formula; symmetry; case; measured; functional; remark; result
AuSn; P-6m2, hexagonal; keeping the AuAl lattice; -; LAK; doubtful; avg. Fermi velocity vF 9.925 10⁵ m/s
KLuSe2; P-3m1, trigonal; -; -; PET-MAD-S 1.6 (machine-learned potential); -; cell volume per atom 28.2 Å^3/atom
Sc2ZrZn6; P6/mmm, hexagonal; -; -; MACE-MPA-0 (machine-learned potential); -; lowest zone-center optical phonon frequency (negative if imaginary) 95.96 cm⁻¹
ordered Sn0.25Si0.75; P3m1, trigonal; keeping the GeSi3 lattice; -; r2SCAN; -; average DOS within approximately ±0.4 eV of the Fermi level 0.101 states/eV per atom
HfTiCN; P2/m, monoclinic; -; -; r2SCAN; -; "electron-phonon coupling strength λ 0.507; 300 K electron mean free path 6.486 nm"
BaMgAu2Ga; I-4m2, tetragonal; -; -; HSE12; -; cell volume per atom 24.3 Å^3/atom
Mo5IrAl2; P-4m2, tetragonal; -; -; PBEsol; -; calculated Eg 0.00 eV
ZrSc3Au4; I4mm; -; -; r2SCAN; -; "density 10.42 g/cm³; avg. NN distance rNN 2.814 Å; cell parameter a 5.132 Å; unit cell dimension c 12.27 Å; average distance from Zr to its 14 nearest neighbors 3.217 Å; average distance from Sc to its 14 nearest neighbors 3.217 Å"
calcium peroxide; Cmcm, orthorhombic; -; CaO2 (I4/mmm): formation enthalpy = -157.4 kcal/mol, or -2.275 eV/atom; WC; -; enthalpy of formation -2.00 eV/atom
RbIn4I5; I4/m, tetragonal; -; -; WC; doubtful: it includes the strain energy of another functional's geometry; enthalpy of formation -0.73 eV/atom
Cu2CdGeSeSTe2; Cm, monoclinic; -; -; PBEsol; -; average DOS within approximately ±0.2 eV of the Fermi level 0.060 states/eV per atom
TaRh2Ga; I4/mmm, tetragonal; keeping the HfRh2Ga lattice; -; vdW-DF-C09; -; "average DOS within approximately ±0.2 eV of the Fermi level 0.709 states/eV per atom; avg. Fermi velocity vF 2.781 10⁵ m/s"